crystal & space group & theory & remark & result \\
\hline
InGaSe2 & Pmn21 & PET-OMAD-S (machine-learned potential) & - & Voigt–Reuss–Hill shear modulus 18.48 GPa; Hill Young's modulus E$_H$ 45.76 GPa; Poisson's ratio (Voigt–Reuss–Hill average) 0.238; longitudinal sound velocity v$_l$ (polycrystalline) 3.009 km/s; transverse acoustic velocity v$_T$ in polycrystalline form 1.764 km/s; θ$_D$ from elastic constants 202.0 K \\
ZrRu2Ge & Fm-3m & r2SCAN meta-GGA & - & Voigt–Reuss–Hill shear modulus 106.1 GPa; Hill Young's modulus E$_H$ 275.0 GPa; elastic constant C$_{11}$ 387.6 GPa; elastic constant C$_{12}$ 143.2 GPa; elastic constant C$_{44}$ 96.53 GPa; Poisson's ratio (Voigt–Reuss–Hill average) 0.296 \\
Ca6Sn2O & Fm-3m & DFT (PBEsol) & - & Voigt–Reuss–Hill shear modulus 37.50 GPa; Hill Young's modulus E$_H$ 87.40 GPa; elastic constant C$_{11}$ 84.77 GPa; elastic constant C$_{12}$ 22.89 GPa; elastic constant C$_{44}$ 42.65 GPa; Poisson's ratio (Voigt–Reuss–Hill average) 0.165 \\
Ti$_3$Mo$_2$Al & No. 123 & EAM (force field) & doubtful: it relaxed to a cell whose proportions differ from the given one's by over 8% & Voigt–Reuss–Hill shear modulus 53.56 GPa; Hill Young's modulus E$_H$ 141.2 GPa; elastic constant C$_{11}$ 196.3 GPa; elastic constant C$_{12}$ 104.5 GPa; elastic constant C$_{13}$ 110.1 GPa; elastic constant C$_{33}$ 140.3 GPa \\
Zn$_2$Sn$_2$BiP$_2$As & No. 5 & PET-MAD-S 1.6 (machine-learned potential) & - & Voigt–Reuss–Hill shear modulus 30.19 GPa; Hill Young's modulus E$_H$ 76.91 GPa; maximum zone-centre phonon frequency ω$_{max}$ of the modelled cell 308.6 cm^-1; enthalpy of mixing ΔH$_{mix}$ from the C2 end members Zn$_2$Sn$_2$P$_3$As and Zn$_2$Sn$_2$Bi$_3$As 38.64 meV atom⁻¹; Poisson's ratio (Voigt–Reuss–Hill average) 0.274; longitudinal sound velocity v$_l$ (polycrystalline) 4.112 km/s \\
ordered In$_{0.5}$Ga$_{0.25}$Al$_{0.25}$Sb$_{0.25}$As$_{0.75}$ & No. 1 & DFT (PBEsol) & - & Voigt–Reuss–Hill shear modulus 30.63 GPa; Hill Young's modulus E$_H$ 78.19 GPa; maximum zone-centre phonon frequency ω$_{max}$ of the modelled cell 340.2 cm^-1; enthalpy of mixing ΔH$_{mix}$ from the I-4 end members In$_2$GaAlAs$_4$ and In$_2$GaAlSb$_4$ 13.78 meV atom⁻¹; Poisson's ratio (Voigt–Reuss–Hill average) 0.276; hardness (Vickers, empirical estimate) 4.625 GPa \\
Cs$_2$AuI & No. 166 & DFT (PBEsol) & - & Voigt–Reuss–Hill shear modulus 4.49 GPa; Hill Young's modulus E$_H$ 11.70 GPa; elastic constant C$_{11}$ 15.63 GPa; elastic constant C$_{12}$ 5.41 GPa; elastic constant C$_{13}$ 8.36 GPa \\
ordered GaP$_{0.25}$As$_{0.5}$Sb$_{0.25}$ & No. 111 & GFN1-xTB (tight binding) & - & Voigt–Reuss–Hill shear modulus 26.28 GPa; Hill Young's modulus E$_H$ 68.79 GPa; elastic constant C$_{11}$ 86.11 GPa; elastic constant C$_{12}$ 46.21 GPa; elastic constant C$_{13}$ 47.14 GPa; elastic constant C$_{33}$ 86.43 GPa \\